Computed values

Compound	System	Functional	Remark	O 1s binding energy shift in the initial-state approximation, relative to the O mean in the pristine film [eV]	Initial-state oxygen 1s core-electron binding energy minus that of the same atom without the defect [eV]
non-crystalline In-Zn oxide of metal composition In:Zn = 1:2	O atom (bonded to 1 In and 3 Zn; 3.71 Å from the defect) at an O vacancy (charge +2; the missing O was bonded to 4 Zn; nearest metals Zn at 2.0 Å, Zn at 2.4 Å, Zn at 2.8 Å, Zn at 2.8 Å and Zn at 3.1 Å)	r²SCAN	not checked against measurements; a learned potential made the glass; includes a lasting rearrangement of the glass; without the cell's charged background, about 0.2 eV higher per unit of positive charge; with the core hole its sign may differ	0.05	-0.02
a-In–Ga–Zn–O with cation ratio In:Ga:Zn = 1:1:2	O atom (bonded to 1 In and 3 Zn; 3.13 Å from the defect) at interstitial H (charge -1; as a hydroxyl; nearest metals Zn at 2.5 Å, Zn at 2.6 Å, Zn at 2.6 Å, Zn at 2.6 Å and In at 2.7 Å)	r²SCAN	not checked against measurements; a learned potential made the glass; it may ionize in a larger cell; metals trap two of the electrons, and in HSE06 such forms are almost never as stable as charge +1; includes a lasting rearrangement of the glass; without the cell's charged background, about 0.2 eV higher per unit of positive charge; with the core hole its sign may differ	0.18	0.30
a-In–Ga–Zn–O with cation ratio In:Ga:Zn = 2:1:2	O atom (neighbours Ga at 1.93 Å (which has 3 O), In at 2.06 Å (5 O), In at 2.08 Å (4 O); 2.99 Å from the defect) at an O vacancy (charge 0; the missing O was bonded to 1 In, 1 Ga and 1 Zn; nearest metals Ga at 1.7 Å, Zn at 1.8 Å, Zn at 2.6 Å, In at 2.9 Å and Ga at 3.7 Å)	r²SCAN	not checked against measurements; a learned potential made the glass; with the core hole its sign may differ	0.10	-0.42
amorphous In-Ga-Zn oxide (In:Ga:Zn = 10:1:1)	O atom (bonded to 3 In and 1 Ga; 2.80 Å from the defect) at an O vacancy (charge 0; the missing O was bonded to 3 In and 1 Ga; nearest metals Ga at 1.5 Å, In at 2.2 Å, In at 2.2 Å, In at 2.8 Å and In at 3.6 Å)	r²SCAN	not checked against measurements; a learned potential made the glass; the structure isn't a minimum in HSE06; includes a lasting rearrangement of the glass; with the core hole its sign may differ	0.26	0.20
a-In–Ga–Zn–O with cation ratio In:Ga:Zn = 1:3:2	O atom (bonded to 2 Ga and 1 Zn; 3.05 Å from the defect) at interstitial H (charge +1; as a hydroxyl; nearest metals Ga at 2.4 Å, Ga at 2.5 Å, Ga at 2.5 Å, Zn at 2.6 Å and In at 3.1 Å)	r²SCAN	not checked against measurements; a learned potential made the glass; without the cell's charged background, about 0.2 eV higher per unit of positive charge; with the core hole its sign may differ	0.20	0.22
a-In–Ga–Zn–O with cation ratio In:Ga:Zn = 2:1:3	O atom (bonded to 2 In, 1 Ga and 1 Zn; 3.47 Å from the defect) at an O vacancy with two H 3.6 and 3.9 Å away (charge +2; as one H on metal and a hydroxyl; the missing O was bonded to 1 In and 3 Zn; the metals nearest to the vacant site are Zn at 1.7 Å, Zn at 2.2 Å, Zn at 2.2 Å, In at 2.5 Å and Zn at 3.0 Å)	r²SCAN	not checked against measurements; a learned potential made the glass; without the cell's charged background, about 0.2 eV higher per unit of positive charge; with the core hole its sign may differ	-0.11	-0.27
a-In–Ga–Zn–O with cation ratio In:Ga:Zn = 1:4:1	O atom (bonded to 1 In and 2 Ga; 3.96 Å from the defect) at interstitial H (charge -1; as a hydroxyl; nearest metals Ga at 2.5 Å, Zn at 2.7 Å, In at 2.7 Å, Ga at 3.0 Å and In at 3.0 Å)	r²SCAN	not checked against measurements; a learned potential made the glass; it may ionize in a larger cell; metals trap two of the electrons, and in HSE06 such forms are almost never as stable as charge +1; includes a lasting rearrangement of the glass; without the cell's charged background, about 0.2 eV higher per unit of positive charge; with the core hole its sign may differ	-0.26	-0.07
a-In–Ga–Zn–O with cation ratio In:Ga:Zn = 2:3:1	O atom (bonded to 1 In and 2 Ga; to 2 In and 2 Ga without the defect; 2.20 Å from the defect) at interstitial H (charge -1; as a hydroxyl; nearest metals Ga at 2.3 Å, In at 2.7 Å, In at 2.8 Å, In at 3.1 Å and Ga at 3.2 Å)	r²SCAN	not checked against measurements; a learned potential made the glass; it may ionize in a larger cell; metals trap two of the electrons, and in HSE06 such forms are almost never as stable as charge +1; without the cell's charged background, about 0.2 eV higher per unit of positive charge; with the core hole its sign may differ	0.36	-0.41